Simulation summary

With RPBE on rescaled r2SCAN geometries, we obtain for (100) cleavage through a layer of substitutional Ti on Cu sites in copper (Cu) [Fm3̄m] (3.92 Ti atoms/nm² (1 per 4 primitive surface cells), charge-neutral supercell, cleaved between atomic layers 1.79 Å apart) (remark: the same calculation in r2SCAN missed its lab check) an E_seg per Ti atom (bulk → relaxed cleavage surface, negative values weaken cohesion) of 0.37 eV and a relative shift of the relaxed separation work from the pure-crystal value of 8.7 %.